- Ti3V2Mo in Cmmm: DFT-LDA (remark: not the ground state; doubtful: it includes the strain energy of another functional's geometry) ΔH_mix relative to V5Mo (Cmmm) and Ti5Mo (Cmmm) 77.64 meV atom⁻¹
- Ru3Ir8 in C2/m: DFT (PBEsol) DOS within ~0.4 eV of EF 0.907 states/eV per atom
- InAuCuBi in P3m1, neutral V_Cu center, 36-atom cell, μi = μi(pure element): r2SCAN+SOC (remark: doubtful: it includes the strain energy of another functional's geometry) formation energy -0.03 eV
- MnPt5 in C2/m, neutral Mn_Pt center (site 3 of 3), supercell of 36 atoms: r2SCAN meta-GGA DOS within ~0.4 eV of EF 0.905 states/eV per atom, spin polarization near the Fermi level 2.26 %, net magnetic moment of the simulation cell (spin only) 4.607 μB, maximum site-projected spin moment 4.180 μB
- RbInP in C2/m, neutral V_P center, 36-atom cell, μi = μi(pure element): r2SCAN meta-GGA formation energy 2.20 eV
- Cs2BrClF2 in I4mm, neutral V_Cs center (site 1 of 2), supercell of 30 atoms: r2SCAN+D3(BJ)-ATM calculated largest energy gap near the Fermi level 3.315 eV, calculated gap between the highest occupied and lowest unoccupied levels 0.000 eV
- Co2Ni3 in R-3m, (0001) slab, 10.0 Å slab: r2SCAN meta-GGA avg. NN distance rNN 2.446 Å, vertical distance between the film's topmost and bottommost nuclei 8.064 Å, shortest interatomic distance 2.445 Å
- LuPt2Si2 in P4/nmm: HISS DOS within ~0.4 eV of EF 0.367 states/eV per atom
- Ba2N2At in C2/c, (010) slab, 6.6 Å slab: HISS (remark: doubtful: it includes the strain energy of another functional's geometry) E_surf 0.35 J m-2
- kagome potassium vanadium antimonide, neutral v_V center, 27-atom cell, μi = μi(pure element): DFT (PBEsol) formation energy 1.31 eV
- HfZr2CrN4 in I-4m2, neutral Zr_Hf center, supercell of 32 atoms: v2-sregTM DOS within ~0.4 eV of EF 0.361 states/eV per atom, spin polarization near the Fermi level 27.63 %, net magnetic moment of the simulation cell (spin only) 11.97 μB, maximum site-projected spin moment 2.933 μB
- CaYS2 in P6_3/mmc: r2SCAN meta-GGA DOS within ~0.2 eV of EF 0.339 states/eV per atom
- Ag4ZnIn2 in C2/m, (100) slab, 5.8 Å slab: optB88-vdW (remark: doubtful) DOS within ~0.2 eV of EF 0.419 states/eV per atom
- TiAl3-type Pd3In, Sn_In center, substitution level 1/8: r2SCAN+D3(BJ) energy of substitution -0.11 eV
- In2SSe2, sheet: LAK IP 6.57 eV
- K2Li3Br5 in C2/m, (010) slab, 8.4 Å slab: DFT (PBEsol) electron affinity (EA) 2.00 eV
- BaPbHfZrO6 in Cm: DSH calculated energy band gap 5.60 eV
- Ge2SbSe3 in P-1, neutral Sb interstitial, 36-atom cell: DFT-LDA DOS within ~0.4 eV of EF 0.199 states/eV per atom
- Sc4ZrZn in P4/mmm, Au_Zn center, substitution level 1/4: DFT-LDA DOS within ~0.4 eV of EF 1.418 states/eV per atom
- MgCd4Se2Te3 in Cm, neutral V_Cd center (next to 4 Te), supercell of 30 atoms: r2SCAN meta-GGA mean outward relaxation of the nearest neighbours around the defect -0.261 Å, largest host-atom relaxation distance 0.273 Å
- Sr2O5I in C2, (001) surface, 11.3 Å film: DFT (PBEsol) DOS within ~0.2 eV of EF 0.439 states/eV per atom
- gallia in Pbcn, (100) slab, 11.0 Å slab: HSE06 hybrid DFT E_surf 1.20 J m-2
- CaGeSeO6 in P312: MACE-MPA-0 (machine-learned potential) lowest optical-branch frequency at the BZ center (negative for an imaginary mode) 171.8 cm-1
- paraelectric antimony sulphoiodide, Hg_Sb center, substitution level 1/8: DFT-LDA (remark: doubtful: it includes the strain energy of another functional's geometry) energy of substitution 1.53 eV
- Sr2Pd3AgBi4 in P-4m2, neutral Ag interstitial, 30-atom cell: vdW-DF-cx DOS within ~0.4 eV of EF 0.410 states/eV per atom
- Ta4Ir4Al7Pb in I4/mmm, middle impurity pair: r2SCAN+SOC (remark: doubtful: it includes the strain energy of another functional's geometry) defect–defect interaction energy (negative if attractive) -0.149 eV
- Nb2Ir2GaBi in Fdd2, Os_Ir center, substitution level 1/8: r2SCAN+rVV10 (remark: doubtful: it includes the strain energy of another functional's geometry) energy of substitution 1.63 eV
- Mg2Ag3In in P-3m1: r2SCAN meta-GGA DOS within ~0.2 eV of EF 0.226 states/eV per atom
- ScFe2SnO6 in R3, neutral Fe_Sc center, supercell of 40 atoms: r2SCAN meta-GGA (remark: doubtful: the run may have ended in a false, metastable or unconverged electronic or spin state) DOS within ~0.4 eV of EF 0.383 states/eV per atom, spin polarization near the Fermi level -3.87 %, net magnetic moment of the simulation cell (spin only) 3.611 μB, maximum site-projected spin moment 3.938 μB
- Ba4CaTe5 in R-3m: HISS calculated energy band gap 2.45 eV
- Ga5AlP5As in P3m1: M08-SO calculated largest energy gap near the Fermi level 3.686 eV, calculated gap between the highest occupied and lowest unoccupied levels 3.686 eV
- GaAl3P2As2 in Amm2, neutral P_Ga center, supercell of 32 atoms: HSE06 hybrid DFT (remark: doubtful) net magnetic moment of the simulation cell (spin only) 0.500 μB, maximum site-projected spin moment 0.052 μB